Simulation summary

| Crystal | Space group | Case | Method | Remark | Result |
|---|---|---|---|---|---|
| gaseous Al(CH2Ph)Cl2⁻ | - | doublet, anion of: (benzyl)dichloroaluminium | ωB97X-D3(BJ) | - | zero-point energy 3.292 eV |
| oxygen vacancy near the interface of silicon (001) with Si4O5N2 | - | 3.4 Å into the amorphous Si4O5N2 from interface 2, at a site bonded to 2 Si | HISS | one site in one model; a metastable level in HSE06; the same calculation in HSE06 missed its lab check | trap energy ET − EV for the +2/+1 transition, referenced to the Si valence band 0.23 eV |
| trigonal Te | P3121 | Se on Te's site, with the pure elements as reservoirs | HSE06 | an unsure finite-size correction; not checked against measurements | defect formation energy at mid-gap 0.04 eV; thermodynamically stable charge state at EF = E_VBM + Eg/2 0.00 e; E_form at the VBM (q = 0) 0.04 eV |
| SiH3(NiPr2) on an otherwise clean Mo(110) surface | - | coverage 0.89 per nm², intact | r2SCAN+rVV10 | at best metastable, as a reacted form is lower in r2SCAN+rVV10 | net QTAIM charge of the adsorbate -0.72 e; work function change upon adsorption -1.16 eV |
| beta-Si3N4 | - | As atom occupying a N lattice site (As(N)), 6h N site, charge +2, As relaxed off the site, like an interstitial beside a vacancy, no free-carrier scattering, 1e20 defects/cm³, averaged over directions | r2SCAN + T-matrix and Boltzmann transport | this method missed its lab check on dopants that give free carriers; the defect's scattering is probably a little low; this method makes the pure crystal's conductivity far too high | LTC at 300 K with a 20 nm boundary MFP 15.1 W/(m K); LTC at 300 K with a 100 nm boundary MFP 24.6 W/(m K); LTC at 300 K with a 1000 nm boundary MFP 34.7 W/(m K) |
| Ag | Fm-3m | Co migration by the vacancy mechanism, path: the lowest for long-range travel, on Ag's site, paired with a vacancy of Ag | RPBE | a rival form or path lies close; the same calculation in PBEsol missed its lab check | volume of migration, defined as +∂Em/∂p 3.9 Å³; lowest slope of migration energy vs. tensile biaxial strain in the (111) plane among hop orientations -29 meV/%; strain derivative of the migration barrier for biaxial strain in the (111) plane (tensile positive), maximum over orientations -13 meV/%; lowest (signed) strain coefficient of the migration energy among orientations, under uniaxial tension along [100] -42 meV/%; upper limit over orientations of the slope of hopping barrier versus tensile strain, uniaxial loading along [100] 17 meV/% |
| the reaction SiClF3* → SiClF2* + F* on Si-terminated CoSi2(111) | - | - | optB88-vdW//rev-vdW-DF2 | not checked against measurements | reaction energy for separately adsorbed reactants and products -0.41 eV |
| gas-phase dissociative electron attachment e⁻ + MeNH2 → NHMe + H⁻ | - | parent molecule: methylamine | CCSD(T)//ωB97X-D3(BJ) | not checked against measurements | 0 K thermochemical limit for the reaction 3.49 eV |
| a-SiO2/a-InGaZnO4 stack | - | O atom (bonded to 1 Si at 1.67 Å and 2 In at 2.09 to 2.19 Å; 2.9 Å from the defect's centre; 1.2 Å into the amorphous InGaZnO4 from the interface) at an O vacancy with added F (charge +1; 1.3 Å into the amorphous InGaZnO4 from the interface) in a stack | r2SCAN ΔSCF on HSE06 geometries | atoms' shifts narrowly missed their lab check; one small model of the interface; includes a wider rearrangement of the stack | change in the same atom's O 1s binding energy on introducing the defect 0.88 eV |
| ordered Hf0.5Zr0.5O2 | Pc | Ti atom occupying a Hf lattice site (Ti(Hf)), polar orthorhombic phase, Hf and Zr in alternate (001) planes, charge -2, spin 1, about C1 symmetry, nucleus: Hf with 7 O at 2.06 to 2.23 Å, 3.46 Å from the atom with the most spin | DD-PBE0 on HSE06 geometries | - | net spin within the atom's Voronoi cell 0.008 electrons |
| α-AlF3(11-20) | - | reaction AlCl2* + F* + HCl(g) → AlCl3* + HF(g) at a top Al atom (originally bonded to 5 F), 1.39 nm² cell | r2SCAN+rVV10 | not checked against measurements; a state may be metastable | reaction energy of ligand uptake 1.03 eV |
| the gas-phase dissociation SnH3(SH)⁻ → SnH3 + SH⁻ | - | - | ωB97M-V//ωB97X-D3(BJ) | not checked against measurements | reaction energy for dissociation at 0 K 1.11 eV |
| OH-terminated amorphous Al2O3 (7.2 OH nm⁻²) | - | reaction Ru(cymene)(chd) → Ru(cymene)* + chd (Ru(cymene)(chd) = (1,3-cyclohexadiene)(p-cymene)ruthenium), 1.11 nm² cell, gas at 10 Pa | transition-state theory on r2SCAN+rVV10 | this method missed its lab check on sticking probabilities; a lower path may exist; crowded by its periodic images; includes a surface proton's move; one patch of a glass that a learned potential made; other bonds change too; the adsorbed product is no minimum; the products lie above the transition state; the saddle may be that of another motion; the slab has a lower form; with estimated vibrations | log10 of net reaction events per site per second at 150 °C, disregarding competing reactions -31.0; log10 of net reaction events per site per second at 250 °C, disregarding competing reactions -25.0; log10 of net reaction events per site per second at 350 °C, disregarding competing reactions -21.0; log10 of net reaction events per site per second at 450 °C, disregarding competing reactions -18.1 |
| surface reaction CH3CCH_ads → CH3CC_ads + H_ads on IrAl(110), Al/Ir termination | - | - | r2SCAN+rVV10//rev-vdW-DF2 | not checked against measurements | reaction energy for separately adsorbed reactants and products 0.47 eV |
| amorphous In-Ga-Zn oxide (In:Ga:Zn = 3:2:1) | - | O atom (bonded to 2 In and 1 Zn at 1.89 to 2.11 Å), defect-free, quenched sample 2 | HSE06 on r2SCAN geometries | such values missed their lab check; a learned potential made the glass | nuclear quadrupole coupling constant C_Q of ¹⁷O 6.55 MHz |
| a-InGaZnO (In:Ga:Zn = 2:2:1) | - | Zn atom (bonded to 4 O at 1.94 to 2.07 Å), defect-free, quenched sample 4 | r2SCAN with semicore states | such values missed their lab check; a learned potential made the glass | nuclear quadrupole coupling constant C_Q of ⁶⁷Zn 15.0 MHz |
| monoclinic Ga2O3 | - | La atom occupying a Ga lattice site (La(Ga)), on the 4i site with 6 O neighbours at a mean 2.00 Å | r²SCAN | this charge state isn't settled | shortest La–O bond length, q = +1 2.24 Å; off-center distance of the La dopant, charge state +1 0.41 Å |
| C-type Y2O3 | - | O vacancy (V(O)), net spin 0 μB at charge +2 and 1 μB at charge +1 | r²SCAN | such values missed their lab check | ΔE_rel at q = +2, initial geometry q = +1 0.96 eV; Huang-Rhys parameter for charge state +2, from the relaxed geometry of charge state +1 27; ħω_eff, charge state q = +2, along the +2/+1 configuration coordinate 29 meV; ΔE_rel at q = +1, initial geometry q = +2 0.99 eV; Huang-Rhys parameter for charge state +1, from the relaxed geometry of charge state +2 26; ħω_eff, charge state q = +1, along the +2/+1 configuration coordinate 31 meV |
| (101) surface of α-cristobalite SiO2 with 4.9 Q³ silanols/nm² | - | band of the O-H stretch of hydrogen-bonded OH bonded to Si (the higher in wavenumber of 2 such; one mode per cell) at the reacting site after the step O-H* + SiMe2(NMe2)2 → O-SiMe(NMe2)2* + CH4, 1.6 nm² cell | PBEsol | not checked against measurements; the product may have lower forms; rough, from few k-points | IR intensity per cell summed over both in-plane directions 960 km/mol |
| Rh(CH2CHCH)* dissociation to Rh* + CH2CHCH* over Al/Rh-terminated RhAl(110) | - | - | rev-vdW-DF2 | this method missed its lab check | Ea from the adsorbed reactant 0.94 eV |
| Sn on Ga's site with added H near the interface of amorphous Al2O3 on amorphous InGa3Zn2O8 | - | 0.7 Å into the amorphous InGa3Zn2O8 from interface 1 | r²SCAN | one site in one model; an unsure charge correction; not checked against measurements | passivation energy with respect to molecular H2 for EF at midgap of amorphous InGa3Zn2O8 (exothermic < 0) -1.46 eV |
| amorphous In-Ga mixed oxide with a molar In-to-Ga ratio of 1:1 | - | O atom (bonded to 4 In; 3.61 Å from the defect) at an O vacancy (charge 0; the missing O was bonded to 2 In and 1 Ga; nearest metals Ga at 1.7 Å, In at 1.9 Å, In at 2.0 Å, Ga at 3.7 Å and In at 3.7 Å) | r²SCAN | such values missed their lab check; a learned potential made the glass; the structure isn't a minimum in HSE06 | nuclear quadrupole coupling constant C_Q of ¹⁷O -3.26 MHz; quadrupole asymmetry parameter η 0.20 |
| the reaction SiHF* → SiF* + H* on Ni/Si-terminated NiSi(111) | - | - | optB88-vdW//rev-vdW-DF2 | the same calculation in rev-vdW-DF2 missed its lab check; the surface itself rearranges | Ea from the adsorbed reactant 0.54 eV |
| bare W(110) surface | - | reaction [C4H7O]* + HfI4 → I* + [C4H7O]HfI3* at a full inhibitor layer of butanal (bound by butanal → C4H7O* + ½ H2; 4.0 per nm²), 1.48 nm² cell, gas at 10 Pa | transition-state theory on r2SCAN+rVV10 | not checked against measurements; a product has no bond to the surface, and might desorb; from a constrained structure, not a true saddle; the top may be a constrained point on the way into the layer; with estimated vibrations | log10 of the back-reaction rate constant in s⁻¹ at 250 °C 4.9 |